## 3C-SiC (F-43m), Ni on Si's site, in its lowest form at each charge
HSE06 hybrid DFT results
remark: not checked against measurements
lowest principal value of the elastic dipole (positive if it expands the crystal) (charge 0): -2.4 eV
middle principal value of the elastic dipole (positive if it expands the crystal) (charge 0): 5.1 eV
highest principal value of the elastic dipole (positive if it expands the crystal) (charge 0): 5.1 eV